{"formula": "adsorbate-free GaP(110)", "case": "neutral C atom on P's site, 1.25 nm² cell", "xc": "r²SCAN+rVV10", "average bond length between C in the outermost atomic layer and its host neighbors [Å]": 1.97, "average carbon–host bond length (carbon in the second atomic layer) [Å]": 2.01, "d_mean of the C–host bonds, C in the 3rd atomic layer [Å]": 2.03, "⟨d(C–host)⟩, layer 4 [Å]": 2.02, "average C–host bond length for C in the sixth atomic layer [Å]": 2.02}
{"formula": "h-BN", "sg": "P63/mmc", "case": "Be on B's site next to Be on B's site, at the measured lattice, charge +1, spin 3/2, about C1 symmetry, nucleus: N with 2 B at 1.45 Å and 1 Be at 1.66 Å, 2.68 Å from the atom with the most spin", "xc": "PBEsol on HSE06 geometries", "¹⁴N Fermi contact hyperfine constant [MHz]": 4.36, "dipolar hyperfine coupling T of ¹⁴N (A∥ = A_iso + 2T) [MHz]": 5.78, "¹⁴N NQCC [MHz]": 2.76, "net spin within the atom's Voronoi cell [electrons]": 0.377}
{"formula": "rutile germanium dioxide", "case": "Vac_Ge-Sb_Ge complex, in its lowest form at each charge", "xc": "HSE06", "remark": "the supercell may bias an open shell's anisotropy; not checked against measurements", "algebraically smallest eigenvalue of P_ij, the elastic dipole tensor, in the -2 charge state with E_F at the valence-band edge (positive if the crystal expands) [eV]": 11.3, "middle eigenvalue of the elastic dipole tensor, charge state -2, E_F at the valence band maximum (positive for lattice expansion) [eV]": 20.0, "highest principal component of the elastic dipole tensor, P_max (charge state -2, Fermi level at the valence band maximum, positive for expansion of the host) [eV]": 21.3}
{"formula": "slab of Pca2_1 Hf0.5Zr0.5O2(111) in contact on both sides with the (111) surface of short-circuited iridium electrodes", "case": "6 cation planes thick, ordered alloy, fcc Ir strained to fit the film, abrupt single-domain model, polarization counted from cubic fluorite, with 1 O added for each outermost cation at its top interface", "xc": "LDA on r²SCAN+rVV10 geometries", "remark": "not checked against measurements", "ΔΦ_Bn (mean of top and bottom interfaces, up minus down polarization) [eV]": -0.10, "E_up − E_down per unit area [J/m²]": -1.14}
{"formula": "reaction N2H4* → 2 NH2* on Ru(0001) precovered with 1.9 (MeCp) per nm²", "case": "1.59 nm² cell", "xc": "optB88-vdW//rev-vdW-DF2", "remark": "the same calculation in rev-vdW-DF2 missed its lab check on clean surfaces' barriers; any barrier to entering the layer is left out", "apparent activation barrier, referenced to the gas-phase reactant [eV]": -0.85}
{"formula": "galena (PbS)", "sg": "Fm-3m", "case": "Bi on S's site", "xc": "HSE06", "remark": "a charge may not be stable; a further charge may be stable; this method missed its lab check", "maximum stable charge state [e]": 3, "lowest stable net charge [e]": -1}
{"formula": "Ti2CN", "sg": "I41/amd", "case": "Au migration by the vacancy mechanism, an ordered alloy, on Ti's site, paired with a vacancy of Ti", "xc": "r2SCAN", "QTAIM charge of Au in the ground-state configuration [e]": -0.37, "magnetic moment of Au in the lowest-energy state [μB]": 0, "relaxation volume Ω_rel of the lowest-energy state [Å3]": 4.7, "shortest Au–C interatomic distance in the most stable configuration [Å]": 2.26, "shortest Au–N interatomic distance in the most stable configuration [Å]": 2.41, "shortest Au–Ti interatomic distance in the most stable configuration [Å]": 2.62}
{"formula": "rutile TiO2", "sg": "P42/mnm", "case": "Os on Ti's site, charge +1, spin 3/2, about D2h symmetry, nucleus: Ti with 6 O at 1.89 to 2.01 Å, 3.02 Å from the atom with the most spin, mean of 2 alike", "xc": "HSE06", "remark": "hardly checked against measurements for such a metal", "isotropic part of the ⁴⁷Ti hyperfine tensor [MHz]": -3.50, "dipolar hyperfine constant T for ⁴⁷Ti (A∥ = a_iso + 2T) [MHz]": -0.37}
{"formula": "single-layer NbOBr2 with the NbOI2-type structure", "case": "at +2% strain along the halogen-bridged axis with the other axis held, uniform polarization reversal at fixed lattice", "xc": "r²SCAN+rVV10", "remark": "not checked against measurements", "polarization switching barrier [meV per 8-atom cell]": 15.05}
{"formula": "HZO", "sg": "P-1", "case": "Rh_Zr center, an ordered alloy, with the pure elements as reservoirs", "xc": "HSE06", "remark": "an unsure finite-size correction; a hybrid suits this metal reservoir poorly; not checked against measurements", "energy of formation for net charge -5 with the electron chemical potential at the VBM [eV]": 30.79}
{"formula": "4H-silicon carbide", "case": "Pt_i center, 4H polytype, charge -2, atom: Pt with 3 C at 2.03 to 2.38 Å and 5 Si at 2.15 to 2.57 Å, part of the defect", "xc": "HSE06 ΔSCF on r²SCAN geometries", "remark": "such values missed their lab check, which had only other elements", "Pt 4f core-level binding energy shift relative to interstitial Pt in charge state 0 [eV]": -1.31}
{"formula": "solid compound Ru(C3H9O3P)4H2 (C3H9O3P denotes the species with SMILES COP(OC)OC)", "case": "molecular crystal, space group P-1, 6 formula units per primitive cell", "xc": "rev-vdW-DF2", "remark": "this method missed its lab check on differences between like compounds; this functional's sublimation energies depend on the pseudopotentials", "static sublimation energy without vibrational contributions [kJ/mol]": 157.1, "heat of sublimation at 298 K (approximated as static energy − 2RT) [kJ/mol]": 152.2, "cohesive energy of the crystal relative to unrelaxed molecules [kJ/mol]": 170.3, "single-molecule energy change on optimisation in vacuo from the solid-state geometry [kJ/mol]": -13.1}
{"formula": "amorphous In-Zn oxide (In:Zn = 5:1)", "case": "O atom (bonded to 4 In; 2.91 Å from the defect) at an O vacancy with one H 3.7 Å away (charge -1; as H on metal; the missing O was bonded to 3 In; the metals nearest to the vacant site are In at 1.9 Å, In at 2.0 Å, In at 2.4 Å, In at 2.7 Å and Zn at 4.0 Å)", "xc": "HSE06 on r²SCAN geometries", "remark": "such values missed their lab check; a learned potential made the glass; the structure isn't a minimum in HSE06; it may ionize in a larger cell; metals trap two of the electrons, and in HSE06 such forms are almost never as stable as charge +1; the sign means little, as η is near 1", "C_Q(¹⁷O) [MHz]": -1.34}
{"formula": "a single Pt adatom on Al(111) under 1.5% of biaxial tension", "xc": "r²SCAN+rVV10", "remark": "the adatom is metastable, as it's lower once it enters or rearranges the surface", "energy change on swapping places with a surface atom [eV]": -0.908}
{"formula": "decomposition of surface-bound RhF6 to surface-bound RhF5 and F on Rh(111) already carrying 9.9 F adatoms per nm²", "case": "1.01 nm² cell", "xc": "rev-vdW-DF2", "rhodium-fluorine distance in the activated complex (bond being broken) [Å]": 2.90, "TS imaginary mode frequency with a frozen slab (absolute value) [cm^-1]": 34, "net Bader charge of the adsorbate at the transition state [e]": -1.12, "zero-point energy correction to the forward activation energy [eV]": -0.02}
{"formula": "a shorted capacitor of wurtzite Al0.67Sc0.33N (0001) between Pt(111) electrodes", "case": "8 cation planes thick, ordered alloy with zigzag chains of the rarer cation, fcc Pt strained to fit the film, abrupt single-domain model, with Sc in place of all the outermost cations at its top interface, polarized toward the top interface", "xc": "LDA on r²SCAN+rVV10 geometries", "remark": "not checked against measurements; a band edge may be pinned at the Fermi level", "change in conduction band offset at the top electrode relative to the stoichiometric interface [eV]": 0.76}
{"formula": "bare Ir(111) surface", "case": "band of the C-H stretch of CH bonded to two C and Ru (the higher in wavenumber of 2 such; 6 modes per cell) at the reacting site after the step Ru(EtCp)2 → C14H17Ru* + H* (Ru(EtCp)2 dissociates at a C-H bond of an ethyl's CH3), 1.0 nm² cell", "xc": "rev-vdW-DF2", "remark": "the product may have lower forms", "average length of the stretching bonds [Å]": 1.090}
{"formula": "bare In0.5Ga0.5As (110) substrate", "case": "surface Ga atom (bonded to 3 As, and to S of the adsorbate; 0.6 Å below the adsorbate-free surface's top heavy atom) beside intact adsorbed H2S, coverage 0.69 per nm²", "xc": "PBEsol ΔSCF on r²SCAN+rVV10 geometries", "remark": "its lab check passed, but had no case like this; the alloy is an ordered stand-in; its calibration, in a metal, may not carry over", "Ga 2p3/2 BE (vs. E_vac of the adsorbate-free surface, one-point calibration to experiment) [eV]": 1121.71}
{"formula": "bare wurtzite ZnO(10-10)", "case": "reaction ZrCp(NMe2)3 → Zr(C5H5)(NMe2)2* + NMe2* (dissociative adsorption), 1.34 nm² cell", "xc": "rev-vdW-DF2//r²SCAN+rVV10", "remark": "not checked against measurements", "ΔE_ads before reaction (negative if bound) [eV]": -2.58, "reaction energy relative to the separated reactants [eV]": -2.73, "reaction energy at the most stable site found, from separated reactants to product [eV]": -3.54}
{"formula": "β-ZrF4(-111)", "case": "ligand transfer F* + Zn(C2H5)2 → C2H5* + ZnF(C2H5), which hands C2H5 to a top Zr atom (originally bonded to 6 F), 1.80 nm² cell", "xc": "ωB97M-V//r²SCAN+rVV10", "remark": "r2SCAN+rVV10 missed its lab check on barriers; a lower path may exist; the product has a lower form", "overall barrier height with desorption, max(E_j − E_i) for state j after state i [eV]": 2.55}
{"formula": "the reaction SiH2CH2CHCH2* → CH2CHCH2* + SiH2* on Ni/Si-terminated NiSi(010) (axes b < a < c)", "xc": "rev-vdW-DF2", "carbon-silicon distance in the activated complex (bond being broken) [Å]": 2.26, "TS imaginary mode frequency with a frozen slab (absolute value) [cm^-1]": 167, "net Bader charge of the adsorbate at the transition state [e]": -1.13, "zero-point energy correction to the forward activation energy [eV]": -0.06}
{"formula": "alpha-alumina", "sg": "R-3c", "case": "Pt_Al center, charge +2, spin 1/2, about C1 symmetry, nucleus: Pt with 6 O at 1.90 to 1.98 Å, part of the defect and with the most spin", "xc": "HSE06", "remark": "transition-metal guests' couplings missed their lab check; much of the isotropic part may be the PAW potential's error; the orbital term is left out, and may be large", "isotropic hfcc for ¹⁹⁵Pt [MHz]": -546}
{"formula": "uncoated MgO(100) substrate", "case": "ordered monolayer of the sulfonic acid C12H26O3S (R-SO3H → RSO3* + H*, R = dodecyl, H* on a surface anion), 4.55 molecules per nm², 2 per cell", "xc": "rev-vdW-DF2", "remark": "this kind of calculation missed its lab check; such changes were mostly too negative", "surface-dipole contribution to the work function change on coating (vacuum-level step, no band bending) [eV]": 1.29}
{"formula": "beta-silicon nitride", "sg": "P6_3/m", "case": "Vac_N-Hf_Si complex, on the N site with 3 Si neighbours at a mean 1.73 Å, net spin 1 μB at charge +2 and 0 μB at charge +1", "xc": "HSE06", "remark": "one charge is never the lowest (negative U); such energies were too low in their lab check", "photon energy of vertical emission on electron capture at charge +2, if radiative [eV]": 3.90, "vertical photoionization energy for hole emission from charge state +2 [eV]": 1.86}
{"formula": "adsorbed O atom on the Pd(111) surface", "case": "the most weakly bound atom of an adsorbed layer of 5.0 O atoms/nm² (3 per cell), with the others left on the surface, most stable site", "xc": "rev-vdW-DF2", "O vib. freq. (fixed host, min. of 3 modes) [cm^-1]": 369, "middle of the three vibrational frequencies of O (host atoms fixed) [cm^-1]": 369, "highest of three vibrational eigenfrequencies with only the O atom free to move [cm^-1]": 436}
{"formula": "gas-phase reaction TiCpF3 → TiCpF2 + F", "xc": "a collision-limit estimate on ωB97M-V//PBE0-D3(BJ)", "remark": "not checked against measurements", "log₁₀ of the upper-bound high-pressure-limit rate coefficient in s⁻¹ at 200 °C": -37.8, "log₁₀ of the upper-bound high-pressure-limit rate coefficient in s⁻¹ at 300 °C": -28.2, "log₁₀ of the upper-bound high-pressure-limit rate coefficient in s⁻¹ at 400 °C": -21.4}
{"formula": "amorphous In-Zn oxide (In:Zn = 1:5)", "case": "In atom (bonded to 5 O at 2.09 to 2.41 Å), defect-free, quenched sample 6", "xc": "LAK on r²SCAN geometries", "remark": "such values missed their lab check, which had only other elements; a learned potential made the glass", "indium-115 quadrupolar coupling C_Q [MHz]": 182}
{"formula": "amorphous In-Ga mixed oxide with a molar In-to-Ga ratio of 1:5", "case": "O atom (bonded to 1 In and 3 Ga; 3.86 Å from the defect) at an O vacancy holding two H (charge +2; as one H on metal and a hydroxyl; the missing O was bonded to 3 Ga; nearest metals Ga at 1.8 Å, Ga at 2.1 Å, Ga at 2.1 Å, Ga at 3.1 Å and Ga at 3.6 Å)", "xc": "HSE06 on r²SCAN geometries", "remark": "such values missed their lab check; a learned potential made the glass", "C_Q(¹⁷O) [MHz]": 1.74}
{"formula": "(111)-oriented TiN with one NH on every N site of the next growth layer", "case": "C atom (in C8H24N4Ta; bonded to 3 H and N; one of 8 alike) of the adsorbed product of the step N-H* + Ta(NMe2)5 → N-Ta(NMe2)4* + HNMe2, coverage 1.08 per nm²", "xc": "r²SCAN on r²SCAN+rVV10 geometries", "remark": "an idealized termination; the product may have lower forms", "Bader effective charge of carbon in the ground state [e]": 0.34, "difference between the highest and lowest initial-state C 1s shifts of like atoms [eV]": 0.36}
{"formula": "hydroxylated β-Ga2O3(010), with 5.8 terminal OH and 5.8 bridging OH per nm²", "case": "C atom (in C2H6GaO; bonded to 2 H, C and Ga) of the adsorbed product of the step O-GaEt2* + H2O → O-GaEt(OH)* + C2H6 (earlier: GaEt3 binds at O-H and loses Et as C2H6), coverage 0.73 per nm²", "xc": "r²SCAN+rVV10", "remark": "the product may have lower forms", "d(C–H) [Å]": 1.09, "d(C–C) [Å]": 1.53, "d(C–Ga) [Å]": 1.95, "vertical offset Δz from the highest non-H atom of the pre-adsorption surface [Å]": 1.6}
{"formula": "WSi2(110)/wz-Al0.86B0.14N(0001)/WSi2(110) stack in short circuit", "case": "8 cation planes thick, ordered alloy with zigzag chains of the rarer cation, tetragonal WSi2 strained to fit the film, single domain", "xc": "TASK on r²SCAN+rVV10 geometries", "remark": "the same calculation in HSE06 missed its lab check; an interface reacted", "electron injection barrier at the electrode from which the polarization points away [eV]": 3.87, "φ_Bn at the interface where P points from the film into the electrode [eV]": 3.30, "E_F − E_V at the interface that the polarisation points away from [eV]": 2.22, "p-type SBH (polarization into the interface) [eV]": 2.79}
{"formula": "isolated gold atom adsorbed on pristine monoclinic HfO2(-111)", "xc": "r²SCAN+rVV10", "remark": "this method missed its lab check on metal adatoms", "ΔE_ads from the free atom (negative = exothermic) [eV]": -1.490}